Calculated properties

Within r2SCAN, ordered Hf<sub>0.25</sub>Zr<sub>0.25</sub>Ti<sub>0.5</sub>Se<sub>2</sub> [No. 21] (-2.25% (010) biaxial strain) is found to have an energy difference ΔE with respect to the unstrained lattice of 15.78 meV per atom and an average in-plane normal stress (+ tensile, − compressive) of -4.461 GPa. Within PBEsol, LaHfTaO<sub>6</sub> [No. 149] (remark: doubtful: it includes the strain energy of another functional's geometry) is found to have a formation energy of -3.37 eV atom⁻¹. MnAgP [No. 189] was studied in RPBE (remark: not the ground state), where its mean density of states in a window of roughly ±0.2 eV centred on E<sub>F</sub> equals 0.724 states/eV per atom, its spin polarization near the Fermi level equals -29.47 % and its highest spin magnetic moment among all atomic sites equals 3.997 μB. Within r2SCAN, CoAg<sub>2</sub>Cu<sub>2</sub> [No. 160] is found to have a total magnetic moment per atom of 0.39 Bohr magnetons per atom. Within r2SCAN+rVV10, a 2D slab of WTe<sub>2</sub> is found to have a theoretical VBM–CBM gap of 1.17 eV. Within PBE+D3(BJ), ordered GaTe<sub>0.25</sub>Se<sub>0.5</sub>S<sub>0.25</sub> [No. 156] (P3m1 atomic arrangement with 25% mixed pairs) is found to have a volume per atom of 24.9 A^3/atom. NiAs [No. 194] (wurtzite-type initial configuration) was studied in revPBE (remark: doubtful), where its mean density of states in a window of roughly ±0.2 eV centred on E<sub>F</sub> equals 0.806 states/eV per atom and its average band velocity magnitude at E<sub>F</sub> equals 4.913 10⁵ m/s. Within PBEsol, CdGeN<sub>2</sub> [No. 156] (+3% (10-10) biaxial strain) is found to have a cell parameter along the c axis of 5.949 Å, a D<sub>calc</sub> of 6.369 g cm⁻³, a mean NN distance of 1.928 Å, a shortest center-to-vertex distance in the Cd coordination polyhedron of 2.182 Å, a longest Cd bond length in the first coordination shell of 2.343 Å and a strain along the (10-10) plane normal of -2.661 %.